Computed values

Formula; Symmetry; Case; Theory; RPBE adsorption energy of H relative to that of O [eV]
NiPt3; R-3m; (0001) surface, slab: large; RPBE; -2.26